crystal	symmetry	case	expt.	method	remark	result
SnInAgS<sub>4</sub>	#74	-	-	the study of doping limits (r2SCAN+rVV10, against HSE06's band edges)	-	n-type doping limit below the conduction-band bottom -0.28 eV; p-type doping limit above the valence-band top 0.70 eV; higher doping limit 0.70 eV
ErSeI	Pmmn	-	-	r2SCAN+D4	4f moments left out	magnetic moment 0.00 μB per atom
(01-15) Cu<sub>3</sub>OsMg<sub>2</sub> surface	#166	-	-	r²SCAN	-	work function 4.15 eV
ordered CuGa<sub>0.5</sub>Al<sub>0.5</sub>S<sub>2</sub>	#82	O interstitial	-	r2SCAN, against HSE06's band edges	-	defect's acceptor level, above the valence-band top 1.20 eV; defect's deepest level, from the nearer band edge 1.20 eV
Mo<sub>3</sub>Ti<sub>5</sub>	#25	-	-	r²SCAN	-	bulk modulus 150 GPa
TaTiC	#156	-	-	r²SCAN	-	largest atomic moment 0.14 μB; magnetisation 0.15 T; size of the spin polarisation at Fermi level 35 %
(10-13) AlBe<sub>3</sub>Nb<sub>2</sub> surface	#194	-	-	r²SCAN	-	surface energy 2.59 J/m²
SnZn<sub>2</sub>S<sub>4</sub>	#82	-	-	r2SCAN+rVV10	-	density 4.09 g/cm³; energy above competing phases 51 meV/atom; cohesive energy 3.46 eV/atom
TiMnSe<sub>4</sub>	#10	-	-	r2SCAN+rVV10	-	shear modulus 20 GPa; Young's modulus 49 GPa
L12 Pd<sub>3</sub>Fe	-	-	-	r²SCAN	-	shear modulus 73 GPa; Young's modulus 195 GPa
Al<sub>2</sub>Ca<sub>3</sub>Ge<sub>3</sub>O<sub>12</sub> garnet	-	-	optical gap 6.0 eV (garnet, approximate, absorption edge near 210 nm, diffuse reflectance)	HSE	-	calculated least direct gap 5.68 eV
ScSbS<sub>3</sub>	#62	-	-	r²SCAN	-	volume 23.7 Å³ per atom
Ba<sub>3</sub>Sb<sub>2</sub>S<sub>7</sub>	#1	-	-	r2SCAN+rVV10	-	shear modulus 12 GPa; Young's modulus 31 GPa
(001) Ti<sub>3</sub>B<sub>4</sub> surface	#71	-	-	RPBE	on (001), next to B and Ti	barrier to splitting adsorbed N2 in RPBE 0.26 eV; energy of N2's fragments side by side in RPBE -4.46 eV
Ti<sub>5</sub>N<sub>2</sub>	#15	-	-	r²SCAN	-	elongation of the equilibrium shape 1.08; flatness of the equilibrium shape 1.03; share of the equilibrium shape on its main form of face 23.5 %; mean surface energy of the equilibrium shape 2.35 J/m²; formation energy of a 5 nm particle -0.976 eV per atom; sphericity of the equilibrium shape 0.95
Sb(BF4)F4	P21/c	-	-	HSE	-	calculated band gap 6.81 eV